Calculated properties

1. an As vacancy near the interface of Al2O3 on cation-terminated In0.5Ga0.5As(001), 4.9 Å into the In0.5Ga0.5As from interface 1, the upper cation-terminated (001) face of In0.5Ga0.5As against Al2O3: hybrid DFT (HSE06) (remark: one site in one model; shallow levels aren't counted; includes a wider rearrangement of the stack) stable charge across the gap of In0.5Ga0.5As 1 e
2. WO3 [P21/c, No. 14], N substitutional on O (N_O), occupying 4e with 2 W neighbours at an average 1.97 Å: DD-RSH-CAM (remark: this method missed its lab check) lowest stable charge -1 e
3. reaction Al(C2H5)3* → Al(C2H5)2* + C2H5* on Al/Sc-terminated Al3Sc(111) precovered with 2.5 (MeCp) per nm², supercell area of 2.03 nm²: optB88-vdW//rev-vdW-DF2 (remark: the same calculation in rev-vdW-DF2 missed its lab check on clean surfaces' barriers; the layer rearranges into a higher form than its reference, and a lower one may exist; may include a further rebuilding of the surface; it binds differently on the clean surface; the clean surface's cell may differ in width) energy of the transition state less that on the clean surface, both relative to the gas 1.40 eV
4. TS3 for Si–O cleavage by H3PO4 in the SiO2 cluster model Si(OH)3-OSiH3 in aqueous solution, 1 further explicit water, etchant at 1 mol/L, associative path; at this point: Si-O breaks: B3LYP-D4/C-PCM Si-O distance (bond to the leaving group) 2.414 Å, magnitude of the imaginary frequency 83 cm-1
5. baddeleyite (ZrO2), Cl substitutional on O (Cl_O), O site with Zr coordination number 3 and average bond distance 2.09 Å, supercell moment 0 μB for charge +3, 1 μB for charge +2, metastable atomic arrangement for charge +2: DFT (r2SCAN) (remark: it has rearranged away from the named sites; the same atoms are lower as another defect; one charge is never the lowest (negative U); one charge would lose its carrier to a band) mass-weighted displacement ΔQ between the charge states (+3/+2) 5.87 amu^½ Å, largest displacement of an atom between the charge states (+3/+2) 0.75 Å
6. isolated F atom adsorbed on the basal plane of single-layer 1T-HfSe2: DFT (PBEsol) (remark: the same calculation in r2SCAN+rVV10 missed its lab check on barriers) hopping diffusion barrier in the easiest direction 0.814 eV
7. B-site antimony with a neighboring hydrogen adatom in a substrate-free single layer of h-BN: hybrid DFT (HSE06) (remark: the conduction band edge is a weakly bound state; such values missed their lab check) transition level below conduction band (+1/0) 4.07 eV, transition level below conduction band (0/-1) 1.22 eV
8. Ru(dmbd)(CO)3 adsorbed on Ru(10-15), dmbd: 2,3-dimethylbutadiene: rev-vdW-DF2 (remark: this method missed its lab check) adsorption energy (negative if bound) -4.85 eV, formation energy (against Ru(s), CH4(g), H2O(g) and H2(g)) 6.35 eV
9. B3 AlSb, interstitial Pt atom (Pt_i): hybrid DFT (HSE06) (remark: this charge state isn't settled) distance from the Pt atom to its nearest neighbour, Al (charge +1) 2.55 Å
10. HfZrO4 [Pc, No. 7], complex of an Al substitutional on Zr and a La substitutional on Zr (Al_Zr–La_Zr), polar orthorhombic phase, Hf and Zr in alternate (001) planes, charge -1, spin 1/2, about C1 symmetry, nucleus: Hf with 7 O at 2.05 to 2.21 Å, 2.21 Å from the atom with the most spin: PBEsol on HSE06 geometries (remark: this charge is never the stable one; the isotropic part lacks core polarization) isotropic ¹⁷⁷Hf hyperfine coupling a -17.4 MHz, axial ¹⁷⁷Hf hyperfine coupling b (A∥ = a + 2b) -0.52 MHz
11. reaction Rh(EtCp)(cod)* → Rh(cyclo[C(CHCH3)CHCHCHCH])(cod)* + H* on Rh(211) precovered with 7.9 NH per nm², 1.78 nm² cell, cod: 1,5-cyclooctadiene: RPBE//rev-vdW-DF2 (remark: it binds differently on the clean surface) energy of the transition state less that on the clean surface, both relative to the gas 0.17 eV
12. β-Si3N4(0001) with OH and NH coverages of 6.0 and 6.0 nm⁻², band of the symmetric Hf-Cl stretch of Cl bonded to Hf (one mode per cell) at the reacting site after the step O-H* + HfCl4 → O-HfCl3* + HCl, 1.5 nm² surface cell: HSE06-D3(BJ) (remark: such values missed their lab check in r2SCAN+rVV10; the product may have lower forms; less sure, as it couples to atoms that were held) harmonic wavenumber 374 cm-1
13. Ni2Si [Pnma, No. 62], Ti diffusion via vacancies, Ni-site species + V_Ni pair, cell setting with b < a < c: DFT (r2SCAN) (remark: this method missed its lab check) activation energy of diffusion at a fixed vacancy concentration 1.42 eV
14. zincblende InP, complex of a N substitutional on P and an In vacancy defect (N_P–Vac_In), charge -3, C3v symmetry, local vibrational mode: the highest of 2, 2-fold degenerate: DFT (r2SCAN) share of the mode's kinetic energy (on the defect's N) 0.94
15. non-crystalline Ga-Zn oxide of metal composition Ga:Zn = 2:1, Ga atom (bonded to 4 O; to 5 O without the defect; 1.85 Å from the defect) at an O vacancy (charge 0; the missing O was bonded to 2 Ga and 2 Zn; nearest metals Zn at 1.6 Å, Zn at 1.6 Å, Ga at 1.9 Å, Ga at 2.5 Å and Ga at 3.5 Å): HSE06 on r2SCAN geometries (remark: such values missed their lab check; a learned potential made the glass) quadrupole coupling C_Q of ⁷¹Ga -29.0 MHz
16. hydroxylated m-HfO2(001) with 7.6 bridging OH/nm², band of the O-H stretch of OH bonded to two Hf (the lower in wavenumber of 2 such; one mode per cell) at the reacting site after the step O-H* + O-MoO2Cl* → (O)2MoO2* + HCl (earlier: MoO2Cl2 binds at O-H and loses Cl as HCl), 1.1 nm² surface cell: DFT (PBEsol) (remark: the product may have lower forms) mean length of the stretching bonds 0.972 Å
17. quartz (SiO2) [P3221, No. 154], complex of a Ga substitutional on Si and a N substitutional on O (Ga_Si–N_O), ground-state configuration in each charge state: hybrid DFT (HSE06) (remark: the supercell may bias an open shell's anisotropy; not checked against measurements) change in formation energy at a hydrostatic volume change of -1.5% (charge 0) 46 meV, change in formation energy at a hydrostatic volume change of +1.5% (charge 0) -44 meV, change in formation energy at -2% biaxial strain in the (001) plane (charge 0) 128 meV, change in formation energy at +2% biaxial strain in the (001) plane (charge 0) -126 meV, change in formation energy at -1% strain under uniaxial stress along [100] in the most favourable orientation (charge 0) -1 meV, change in formation energy at +1% strain under uniaxial stress along [100] in the most favourable orientation (charge 0) -58 meV
18. Si dangling bond with two Si and one O back bonds near the Si(001)/Al2O3 interface, 0.6 Å into the Si from interface 2, the lower (001) face of Si against Al2O3, total charge 0, reaction: Si• + HF → Si-F + H: HISS (remark: one path at one site in one model; the released atom ends up bonded, not free; an end point may not be fully relaxed; more than one step, with one saddle converged; the path dips below its start; not checked against measurements) forward barrier 1.26 eV
19. aqueous Si-O scission with HF as the etching species (Si(OH)3-OSi(OH)3 cluster for SiO2), with 2 extra explicit water molecules and 1 M etchant, via an associative route: DLPNO-CCSD(T)/CBS//B3LYP-D4 plus ωB97M-V/SMD solvation (remark: this method missed its lab check; the change with temperature is unreliable) log10 of the Eyring rate per bond in s⁻¹ (80 °C, 1 mol/L of etchant) 0.9
20. amorphous In-Ga-Zn oxide (In:Ga:Zn = 5:1:6), Zn atom (bonded to 4 O at 1.91 to 2.03 Å), defect-free, quenched sample 6: HSE06 on r2SCAN geometries (remark: such values missed their lab check; a learned potential made the glass) quadrupole coupling C_Q of ⁶⁷Zn 30.7 MHz
21. Sn-substituted Ruddlesden-Popper Sr5Ti4O13 (2 Sn on Ti sites per 2 f.u.), lowest arrangement found, stress-free, space group Cc, the ideal Ruddlesden-Popper cell's axes a ≤ b: DFT (PBEsol) (remark: not checked against measurements; functionals disagree on whether it's polar; includes local shifts around the defects) mean polar displacement of Ti along a 0.022 Å, mean polar displacement of Ti along b 0.022 Å, mean polar displacement of Ti along c 0.008 Å
22. gas-phase CH3CH2I activation by RhH(CO)3 through oxidative addition to yield RhH(C2H5)I(CO)3: ωB97X-D3(BJ) activation entropy at 298 K and 1 bar (from separated reactants, singlet path) -173.0 J/(mol K), zero-point contribution to the activation enthalpy (from separated reactants, singlet path) 1.6 kJ/mol
23. surface-fluorinated wurtzite ZnO(10-10), θ(F) = 11.9 nm⁻², ligand transfer F* + GeCl4 → Cl* + GeFCl3, which hands Cl to a top Zn atom (originally bonded to 4 F and 1 O), 1.34 nm² supercell: r2SCAN+rVV10 (remark: this method missed its lab check on barriers; a more strongly bound state lies off this path; the surface is metastable, as it has a lower form) overall barrier (largest rise from any state to a later one, desorption included) 0.51 eV
24. [Zn(C2H8N2)2(H2O)2]²⁺ + C2H8N2 = [Zn(C2H8N2)3]²⁺ + 2 H2O (aqueous), ligand, in any protonation state: ethylenediamine: ωB97M-V/SMD//B3LYP-D4 with 12 explicit outer waters (remark: this method missed its lab check; the method's mean absolute error on like measurements is 2.5 log units; a structure keeps a stray imaginary mode) log10 of the binding constant at 25 °C 3.3, standard Gibbs energy of reaction at 25 °C -18.9 kJ/mol
25. Co [P63/mmc, No. 194], (3-1-20)-oriented surface, non-reconstructed, misoriented from (10-10), terraces capped by a narrowly spaced plane pair, second most energetically favorable edge termination at the PBEsol level, its lowest-coordination site being Co with 5 nearest neighbors: DFT (PBEsol) (remark: not checked against measurements) work function 4.35 eV [experiment: Co (hcp, P63/mmc): work function 5 eV]
26. glassy Zr2Al2O7, reaction Zr-O + H2 → Zr-H + H-O of one molecule with one Zr-O bond, for cleavage of one 2.23 Å bond selected for a low transition-state energy, where the attacked Zr has 7 O neighbors and the departing O has 3 Zr neighbors, with angles of 87° and 146° to the bond at that O: PBE0-D3(BJ) on r2SCAN+rVV10 geometries (remark: the same calculation in r2SCAN+rVV10 missed its lab check on reaction energies; a learned potential made the glass; other bonds change too; the search is unsure in glasses with a metal) reaction energy (from the free gas and the empty glass, negative if favourable) 0.59 eV
27. intermediate formed when ReF6 undergoes gas-phase ligand exchange with AlI3 to yield ReF5I and AlFI2, doublet, old and new bonds simultaneously present: PBE0-D3(BJ)//ωB97X-D3(BJ) (remark: not checked against measurements; strong spin-orbit coupling is left out) enthalpy at 298 K relative to the separated reactants -18.3 kJ/mol
28. MgO [Fm-3m, No. 225], Ga substitutional on Mg (Ga_Mg), total magnetization (μB): 0 for q = +1, 1 for q = 0: hybrid DFT (HSE06) (remark: one charge is never the lowest (negative U); from an extrapolated curve; such barriers missed their lab check, and real ones can be far lower) classical capture barrier from the configuration-coordinate curves (electron capture at charge +1) 0.14 eV, Marcus capture barrier (electron capture at charge +1) 0.16 eV
29. an isolated pair of neutral Lu and Re atoms, lowest electronic state found, relative to the separate atoms: scalar-relativistic Hartree-Fock (remark: not checked against measurements; lacks spin-orbit coupling, which matters here) interaction energy (1.1 Å apart) 159.8 eV, interaction energy (1.2 Å apart) 99.34 eV, interaction energy (1.3 Å apart) 62.60 eV, interaction energy (1.4 Å apart) 39.92 eV, interaction energy (1.5 Å apart) 25.96 eV, interaction energy (1.6 Å apart) 16.95 eV
30. H-terminated Ge(110) (one H per top Ge atom) with 0.7 H per nm² replaced by Cl, 1.36 nm² supercell: r2SCAN+rVV10 number of broken back bonds in the cell 0
31. amorphous In-Ga-Zn-O (In:Ga:Zn = 3:1:1), O atom (bonded to 3 In at 2.05 to 2.09 Å), quenched structure 5, no defects: HSE06 on r2SCAN geometries (remark: such values missed their lab check; a learned potential made the glass) quadrupole coupling C_Q of ¹⁷O 5.21 MHz
32. ZrSiO4 [I41/amd, No. 141], interstitial Mn atom (Mn_i): DD-RSH-CAM (remark: a lower state may be missing; less sure for a partly filled d or f shell; this method missed its lab check) transition level above valence band (+1/0) 6.09 eV, transition level below conduction band (+1/0) 1.91 eV